formula & case & theory & remark & result \\
\hline
gas-phase dissociation GeCl(NMe2) → GeCl + NMe2 & - & PBE0-D3(BJ)//ωB97X-D3(BJ) & not checked against measurements & bond dissociation energy at 0 K 3.22 eV \\
planar layered-hexagonal GaN, constrained flat & epitaxial constraint: wurtzite-phase (0001), biaxial strain -3% & r²SCAN+rVV10 & - & average AIM (Bader) charge of Ga 1.65 e; average AIM (Bader) charge of N -1.65 e \\
single gas-phase pair of neutral F and S atoms & lowest-lying state found, rV(r)/(Z_1Z_2) in atomic units & scalar-relativistic r²SCAN & not checked against measurements & V(r)/[Z₁Z₂e²/(4πε₀r)] at a separation of 0.1 Å 0.517; V(r)/[Z₁Z₂e²/(4πε₀r)] at a separation of 0.125 Å 0.454; V(r)/[Z₁Z₂e²/(4πε₀r)] at a separation of 0.15 Å 0.402; V(r)/[Z₁Z₂e²/(4πε₀r)] at a separation of 0.2 Å 0.319; V(r)/[Z₁Z₂e²/(4πε₀r)] at a separation of 0.25 Å 0.252; V(r)/[Z₁Z₂e²/(4πε₀r)] at a separation of 0.3 Å 0.200 \\
Si$_{0.5}$Ge$_{0.5}$(100)-(2×1) slab with every dimer atom bonded to a single Cl & etch step (*Si)SiCl3 + Cl2(g) → *SiCl + SiCl4(g) (Cl2 breaking the last Si-Si back bond; once the site has reacted with 2 Cl2), simulation cell with a 1.22 nm² cross-section parallel to the surface & ωB97M-V//r²SCAN+rVV10 & not checked against measurements; includes the strain of a crowded layer; one random arrangement of the alloy & energy of reaction between the separated reactants and the separated products -4.35 eV \\